Calculations on an In atom (bonded to 6 O; 3.59 Å from the defect) at an O vacancy holding one H (charge -1; as H on metal; the missing O was bonded to 4 In; nearest metals In at 1.7 Å, In at 2.4 Å, In at 2.4 Å, In at 2.8 Å and Zn at 3.4 Å) in amorphous oxide of In and Zn in the atomic ratio 5:1 with LAK on r2SCAN geometries (remark: such values missed their lab check, which had only other elements; a learned potential made the glass; metals trap two of the electrons, and in HSE06 such forms are almost never as stable as charge +1) yield a quadrupole coupling C_Q of ¹¹⁵In of 144 MHz.

Calculations on an In atom (bonded to 5 O; 3.33 Å from the defect) at an O vacancy (charge +2; the missing O was bonded to 3 In; nearest metals In at 2.3 Å, In at 2.6 Å, Ga at 2.9 Å, In at 3.3 Å and Ga at 3.4 Å) in amorphous oxide of In and Ga in the atomic ratio 2:1 with DFT-r2SCAN (remark: such values missed their lab check, which had only other elements; a learned potential made the glass) yield a quadrupole coupling C_Q of ¹¹⁵In of 245 MHz and a field-gradient asymmetry η of 0.33.

Calculations on an In atom (bonded to 6 O; 3.89 Å from the defect) at an O vacancy holding one H (charge +1; as H on metal; the missing O was bonded to 2 In and 2 Zn; nearest metals Zn at 2.2 Å, Zn at 2.3 Å, In at 2.3 Å, In at 2.6 Å and In at 3.0 Å) in amorphous oxide of In and Zn in the atomic ratio 2:1 with LAK on r2SCAN geometries (remark: such values missed their lab check, which had only other elements; a learned potential made the glass) yield a quadrupole coupling C_Q of ¹¹⁵In of 159 MHz.

With HSE06 on r2SCAN geometries, we obtain for an In atom (with a share of the trapped electrons; neighbours O at 2.08, 2.15, 2.16 and 2.20 Å; nearest metal In at 2.96 Å; 2.75 Å from the defect) at an O vacancy (charge 0; the missing O was bonded to 3 In; nearest metals In at 2.1 Å, In at 2.2 Å, In at 2.8 Å, In at 3.6 Å and In at 3.6 Å) in amorphous In-Ga-Zn oxide (In:Ga:Zn = 10:1:1) (remark: such values missed their lab check, which had only other elements; a learned potential made the glass; it may ionize in a larger cell; includes a lasting rearrangement of the glass) a quadrupole coupling C_Q of ¹¹⁵In of 301 MHz and a field-gradient asymmetry η of 0.34.

With LAK on r2SCAN geometries, we obtain for an In atom (bonded to 5 O; 2.99 Å from the defect) at an O vacancy holding two H (charge +2; as one H on metal and a hydroxyl; the missing O was bonded to 2 In and 2 Ga; nearest metals Ga at 2.0 Å, In at 2.3 Å, Ga at 2.3 Å, In at 3.0 Å and In at 3.3 Å) in amorphous In-Ga oxide (In:Ga = 1:1) (remark: such values missed their lab check, which had only other elements; a learned potential made the glass; the sign means little, as η is near 1) a quadrupole coupling C_Q of ¹¹⁵In of 239 MHz.

With HSE06 on r2SCAN geometries, we obtain for an In atom (neighbours O at 2.11, 2.14, 2.16, 2.21, 2.28 and 2.44 Å; nearest metal Ga at 3.15 Å; 3.12 Å from the defect) at interstitial H (charge +1; as a hydroxyl; nearest metals Zn at 2.2 Å, In at 2.4 Å, In at 2.6 Å, Ga at 2.6 Å and In at 2.9 Å) in non-crystalline In–Ga–Zn oxide with [In]:[Ga]:[Zn] = 3:1:1 (remark: such values missed their lab check, which had only other elements; a learned potential made the glass) a quadrupole coupling C_Q of ¹¹⁵In of -230 MHz and a field-gradient asymmetry η of 0.57.

Calculations on an In atom (bonded to 4 O; to 5 O without the defect; 2.30 Å from the defect) at an O vacancy (charge 0; the missing O was bonded to 4 In; nearest metals In at 1.9 Å, In at 2.1 Å, In at 2.3 Å, In at 2.8 Å and In at 3.9 Å) in amorphous In₂O₃ with LAK on r2SCAN geometries (remark: such values missed their lab check, which had only other elements; a learned potential made the glass; the structure isn't a minimum in HSE06; it may ionize in a larger cell) yield a quadrupole coupling C_Q of ¹¹⁵In of -222 MHz.

Calculations on an In atom (bonded to 6 O; 3.84 Å from the defect) at an O vacancy (charge +2; the missing O was bonded to 1 In and 2 Ga; nearest metals In at 2.2 Å, Ga at 2.4 Å, Ga at 3.2 Å, In at 3.7 Å and Ga at 3.8 Å) in non-crystalline In–Ga–Zn oxide with [In]:[Ga]:[Zn] = 3:2:1 with HSE06 on r2SCAN geometries (remark: such values missed their lab check, which had only other elements; a learned potential made the glass) yield a quadrupole coupling C_Q of ¹¹⁵In of -145 MHz.

With HSE06 on r2SCAN geometries, we obtain for an In atom (bonded to 5 O; to 6 O without the defect; 2.63 Å from the defect) at an O vacancy (charge +2; the missing O was bonded to 3 In; nearest metals In at 2.4 Å, In at 2.6 Å, In at 2.8 Å, In at 2.8 Å and Ga at 2.9 Å) in amorphous oxide of In and Ga in the atomic ratio 3:1 (remark: such values missed their lab check, which had only other elements; a learned potential made the glass) a quadrupole coupling C_Q of ¹¹⁵In of 257 MHz.

With HSE06 on r2SCAN geometries, we obtain for an In atom (bonded to 5 O; to 6 O without the defect; 2.80 Å from the defect) at an O vacancy (charge +2; the missing O was bonded to 2 In, 1 Ga and 1 Zn; nearest metals Ga at 1.6 Å, Zn at 2.1 Å, In at 2.6 Å, In at 2.8 Å and Zn at 3.4 Å) in amorphous In-Ga-Zn oxide (In:Ga:Zn = 2:1:2) (remark: such values missed their lab check, which had only other elements; a learned potential made the glass; the sign means little, as η is near 1) a quadrupole coupling C_Q of ¹¹⁵In of -272 MHz.

Calculations on an In atom (bonded to 6 O; 3.55 Å from the defect) at an O vacancy (charge +2; the missing O was bonded to 1 Ga and 3 Zn; nearest metals Zn at 2.2 Å, Ga at 2.2 Å, Zn at 2.2 Å, Zn at 2.6 Å and Ga at 3.2 Å) in non-crystalline In–Ga–Zn oxide with [In]:[Ga]:[Zn] = 2:1:3 with HSE06 on r2SCAN geometries (remark: such values missed their lab check, which had only other elements; a learned potential made the glass; includes a lasting rearrangement of the glass) yield a quadrupole coupling C_Q of ¹¹⁵In of 207 MHz.

Calculations on an In atom (bonded to 4 O; 3.74 Å from the defect) at two interstitial H from a split H2 (charge 0; as one H on metal and a hydroxyl; the metals nearest to either H are Zn at 1.9 Å, In at 1.9 Å, Ga at 2.4 Å, In at 2.5 Å and Zn at 3.2 Å) in low-density non-crystalline InGaZnO₄ (mass density 4.75 g/cm³) with HSE06 on r2SCAN geometries (remark: such values missed their lab check, which had only other elements; a learned potential made the glass) yield a quadrupole coupling C_Q of ¹¹⁵In of 363 MHz.

Calculations on an In atom (bonded to 6 O at 2.06 to 2.45 Å) in non-crystalline In–Ga–Zn oxide with [In]:[Ga]:[Zn] = 1:4:1 (defect-free, quenched sample 7) with r2SCAN with semicore states (remark: such values missed their lab check, which had only other elements; a learned potential made the glass) yield a quadrupole coupling C_Q of ¹¹⁵In of 272 MHz.

Calculations on an In atom (neighbours O at 2.15, 2.24, 2.25, 2.26 and 2.33 Å; H at 1.77 Å; nearest metal Ga at 3.29 Å; 1.77 Å from the defect) at interstitial H (charge -1; as H on metal; nearest metals In at 1.8 Å, Ga at 2.3 Å, Ga at 2.5 Å, In at 3.0 Å and In at 3.1 Å) in amorphous oxide of In and Ga in the atomic ratio 1:2 with DFT-r2SCAN (remark: such values missed their lab check, which had only other elements; a learned potential made the glass; usually not the lowest form at this charge; the sign means little, as η is near 1) yield a quadrupole coupling C_Q of ¹¹⁵In of 264 MHz and a field-gradient asymmetry η of 0.94.

Calculations on an In atom (bonded to 6 O; 2.60 Å from the defect) at an O vacancy holding two H (charge +2; as one H on metal and a hydroxyl; the missing O was bonded to 2 In and 2 Zn; nearest metals In at 2.1 Å, Zn at 2.1 Å, Zn at 2.4 Å, In at 2.8 Å and Zn at 3.0 Å) in amorphous oxide of In and Zn in the atomic ratio 1:2 with DFT-r2SCAN (remark: such values missed their lab check, which had only other elements; a learned potential made the glass) yield a quadrupole coupling C_Q of ¹¹⁵In of -201 MHz and a field-gradient asymmetry η of 0.68.